Calculated properties

Crystal & Case & Theory & Remark & Binding energy of H referenced to interstitial H (7.6 Å into the amorphous HfSiO4), Fermi energy at the VBM of Si, positive = bound [eV] & Hydrogen binding energy relative to the interstitial 7.6 Å inside amorphous HfSiO4, with the Fermi level at the middle of the Si band gap (positive if bound) [eV] & Eb (>0 bound) vs. interstitial H at 7.6 Å in a-HfSiO4, EF = E_CBM(Si) [eV] \\
\hline
an O vacancy with added H near the interface of HfSiO4 on Si(001) & 0.4 Å into the amorphous HfSiO4 from interface 1, the upper (001) face of Si against HfSiO4 & HSE & one site in one model; not checked against measurements & 1.05 & 1.05 & 0.04 \\